{"formula": "V_O–NH complex near the a-SiO2/a-InGaZnO4 interface (model 2)", "case": "depth in a-SiO2 = 5.7 Å, relative to interface 1", "xc": "r2SCAN", "remark": "one site in one model; not checked against measurements", "E_b (positive if bound) relative to an isolated NH radical at fixed charge 0 [eV]": 5.99, "NH binding energy E_b (free-radical reference, E_F at the a-InGaZnO4 VBM, positive = bound) [eV]": 4.43, "E_bind relative to a free NH radical (E_F = E_V + E_g/2 in amorphous InGaZnO4, positive if exothermic) [eV]": 5.94, "energy gained on binding a free NH radical with the Fermi level at the bottom of the amorphous InGaZnO4 conduction band [eV]": 5.99}